{"compound": "Nb3Al", "space_group": "Pm-3n, #223", "system": "freestanding NW (wire axis ∥ [100], D = 0.59 nm), Al2Nb6 per period, 8 atoms in total", "method": "r²SCAN", "remark": "magnetic here, unlike the bulk, perhaps spuriously", "average relaxation-induced bond strain with respect to the ideal as-cut geometry [%]": -4.8, "max. NW cross-sectional width (nucleus to nucleus) [angstrom]": 4.7}
{"compound": "IrAl", "space_group": "Pm-3m, #221", "system": "platinum diffusing by the vacancy mechanism, occupying the Ir lattice site, associated with a missing Ir atom", "method": "r²SCAN", "Bader charge on Pt at the saddle point [e]": -2.41, "μ(Pt) at the transition state [μB]": 0, "V_rel (saddle point) [Å^3]": 4.2, "nearest platinum-aluminum distance at the transition state [angstrom]": 2.54, "nearest platinum-iridium distance at the transition state [angstrom]": 2.94}
{"compound": "non-crystalline Ga-Zn oxide of metal composition Ga:Zn = 1:5", "system": "Zn atom (bonded to 4 O; 3.78 Å from the defect) at interstitial H (charge +1; as a hydroxyl; nearest metals Zn at 2.3 Å, Zn at 2.4 Å, Zn at 2.4 Å, Ga at 2.6 Å and Zn at 3.1 Å)", "method": "r²SCAN", "remark": "such values missed their lab check; a learned potential made the glass; includes a lasting rearrangement of the glass", "C_Q(⁶⁷Zn) [MHz]": 21.5, "EFG tensor asymmetry": 0.35}
{"compound": "initially bare NiSi(010), in the setting Pnma, whose b is the shortest axis, after adsorbing 0.9 S per nm²", "system": "1.13 nm² cell", "method": "r²SCAN+rVV10", "remark": "a rebuilt layer, which a real surface needn't reach; the starting surface has a lower form", "mean Bader charge before modification of surface Ni bonded to 1 S of the added atoms [e]": -0.28, "mean atoms-in-molecules (AIM) Bader charge after the modification for surface Ni having 1 added S in its coordination shell [e]": -0.32, "average backbond length to Si before the modification for surface Ni bound to 1 of the added S (intact backbonds only) [angstrom]": 2.323, "average backbond length to Si after the modification for surface Ni bound to 1 of the added S (intact backbonds only) [angstrom]": 2.278}